## ZrMoGe (Pnma), (010) surface, 7.1 Å film
TM results
theoretical band gap: 0.00 eV